Within PBE0-D3(BJ)/SMD//B3LYP-D4, the aqueous oxidation of the Si-C bond of SiF3-CH2SiH3 (a cluster model of SiC or SiCO) by H2O2 (3 further explicit waters, etchant at 1 mol/L, multistep oxidation) (remark: this method missed its lab check; the change with temperature is unreliable) is found to have a common logarithm of the transition-state theory (TST) rate per bond per second in 1 molar etchant at 80 °C of -5.8.
Within PBE0-D3(BJ)/SMD//B3LYP-D4, rupture of the Hf-O bond in Hf(OH)3-OTi(OH)3, a doped or mixed HfO2 cluster model, by HCl (aq) (3 further explicit waters, etchant at 1 mol/L, its parts already together, a path on which the metal first binds the new group) (remark: this method missed its lab check; the change with temperature is unreliable; the metal has fewer neighbors than in many solids, so may react far more easily than its film; the metal may hold too few waters; ωB97M-V's barriers on metals are below measured ones; forms with a further bridge, which can be much lower, were left out) is found to have a log10 of the reaction rate per bond in 1/s from the Eyring equation at 80 °C with the preassociated etchant complex at 1 M of 1.6.
Within LC-ωPBE-D3(BJ)/SMD//B3LYP-D4, the aqueous cleavage of the Si-C bond of Si(OH)2F-CH2SiH3 (a cluster model of SiC or SiCO) by water (helped by ethylenediamine) (3 further explicit waters, etchant at 1 mol/L, associative path) (remark: this method missed its lab check; the change with temperature is unreliable) is found to have a common logarithm of the transition-state theory (TST) rate per bond per second in 1 molar etchant at 80 °C of -6.9.
Ga–As bond cleavage in GaCl2(H2O)-AsH2 (a cluster model of GaAs) by OH⁻ in aqueous solution (3 further explicit waters, etchant at 1 mol/L, hydrolysis) was studied in ωB97M-V/C-PCM//B3LYP-D4 (remark: this method missed its lab check; the metal has fewer neighbors than in many solids, so may react far more easily than its film; the metal may hold too few waters; ωB97M-V's barriers on metals are below measured ones), where its common logarithm of the transition-state theory (TST) rate per bond per second in 1 molar etchant at 25 °C equals -4.0.
Within r²SCAN-D4/SMD//B3LYP-D4, Si-O bond rupture in the Si(CH2CH2CF3)(OH)2-OSiH3 model cluster by HF2⁻(aq), representing a low-k film or a silane monolayer (3 further explicit waters, etchant at 1 mol/L, associative path) (remark: this method missed its lab check; the change with temperature is unreliable) is found to have a common logarithm of the transition-state theory (TST) rate per bond per second in 1 molar etchant at 80 °C of 3.2.
the Si-Si bond oxidation of SiF3-Si(SiH3)2GeH3 (SiGe cluster model) by peracetic acid in aqueous solution (3 further explicit waters, etchant at 1 mol/L, multistep oxidation) was studied in LC-ωPBE-D3(BJ)/SMD//B3LYP-D4 (remark: this method missed its lab check; the change with temperature is unreliable), where its common logarithm of the transition-state theory (TST) rate per bond per second in 1 molar etchant at 80 °C equals 2.5.
Within LC-ωPBE-D3(BJ)/SMD//B3LYP-D4, aqueous In-N scission with HF as the etching species (InCl2(H2O)-NHIn(OH)2(H2O) cluster for InN) (3 further explicit waters, etchant at 1 mol/L, a path on which the metal first binds the new group) (remark: this method missed its lab check; the change with temperature is unreliable; the metal has fewer neighbors than in many solids, so may react far more easily than its film; the metal may hold too few waters; ωB97M-V's barriers on metals are below measured ones; forms with a further bridge, which can be much lower, were left out) is found to have a common logarithm of the transition-state theory (TST) rate per bond per second in 1 molar etchant at 80 °C of 4.1.
Ge(GeH3)(SiH3)2-H + OH⁻ (aqueous Ge-H cleavage, SiGe cluster model) (3 further explicit waters, etchant at 1 mol/L, direct path with no adduct) was studied in LC-ωPBE-D3(BJ)/SMD//B3LYP-D4 (remark: this method missed its lab check; the change with temperature is unreliable; ωB97M-V's barriers for Ge and SiGe are far above those from measured etch rates), where its common logarithm of the transition-state theory (TST) rate per bond per second in 1 molar etchant at 80 °C equals -8.9.
Within ωB97M-V/C-PCM//B3LYP-D4, the oxidation of Si(SiH3)3-SiH3 (a cluster analogue of silicon) at its Si-Si linkage by H2O2 plus HF in aqueous media (3 further explicit waters, etchant at 1 mol/L, its parts already together, multistep oxidation) (remark: this method missed its lab check; the change with temperature is unreliable) is found to have a log10 of the reaction rate per bond in 1/s from the Eyring equation at 80 °C with the preassociated etchant complex at 1 M of -8.1.
Si-Ge bond oxidation by H2O2 + HCl in water (SiGe, cluster model SiH3-GeH3) (3 further explicit waters, etchant at 1 mol/L, its parts already together, one-step oxidation) was studied in PBE0-D3(BJ)/SMD//B3LYP-D4 (remark: this method missed its lab check; the change with temperature is unreliable; ωB97M-V's barriers for Ge and SiGe are far above those from measured etch rates), where its log10 of the reaction rate per bond in 1/s from the Eyring equation at 80 °C with the preassociated etchant complex at 1 M equals -6.6.
the cleavage of the Si–N bond of the silicon nitride cluster model Si(NH2)3-NH2 by HF in aqueous solution (4 further explicit waters, etchant at 1 mol/L, associative path) was studied in LC-ωPBE-D3(BJ)/SMD//B3LYP-D4 (remark: this method missed its lab check; the change with temperature is unreliable; ωB97M-V's Si-N barriers are far below those from measured etch rates), where its common logarithm of the transition-state theory (TST) rate per bond per second in 1 molar etchant at 80 °C equals 9.3.
the reaction Si(SiH3)F2-SiH3 + H2O (Si-Si cleavage, aqueous, Si cluster model) (6 further explicit waters, in pure water, associative path) was studied in PBE0-D3(BJ)/SMD//B3LYP-D4 (remark: this method missed its lab check; the change with temperature is unreliable), where its log10 of the Eyring rate constant per bond (s⁻¹) in pure water at 80 °C equals 2.2 and its log10 of the Eyring rate constant per bond (s⁻¹) in pure water at 160 °C equals 2.5.